Simulation summary

Q: What does rev-vdW-DF2 give for the reaction Mo(CH2CHCH2)Cp(CO)2* + H* → MoCp(CO)2* + CH3CHCH2* on Mo(321) (remark: the saddle is only one stage's, and another may be higher; the barrier may be far too high, as the path may not begin at the reactant's lowest pose; DFT didn't follow the whole path)?
A: The TS Mo···C distance (bond cleavage) is 3.69 Å, the C···H distance in the TS geometry (bond making) is 1.16 Å and the magnitude of the imaginary vibrational wavenumber at the saddle point, slab kept rigid is 68 cm^-1.